Computed values

Q: What does DFT-r2SCAN give for Co1 Pt1 Ti1 (Cmcm, No. 63)?
A: The calculated band-gap energy (incl. SOC) is 0.00 eV.